r²SCAN+rVV10 run on a free-standing (101) film of 8 cation layers cut from polar orthorhombic (Pca21) ZrO2, polar axis c, with 2 × (F⁻ added on the positive face and O replaced by F on the negative face) per 37 Å² cell (remark: not checked against measurements) finished: spacing between cation layers 1 and 2 (counted from the polarization's positive face) = 1.672 Å, spacing between cation layers 2 and 3 (counted from the polarization's positive face) = 1.913 Å, spacing between cation layers 3 and 4 (counted from the polarization's positive face) = 1.718 Å, spacing between cation layers 4 and 5 (counted from the polarization's positive face) = 1.867 Å, spacing between cation layers 5 and 6 (counted from the polarization's positive face) = 1.706 Å, spacing between cation layers 6 and 7 (counted from the polarization's positive face) = 1.912 Å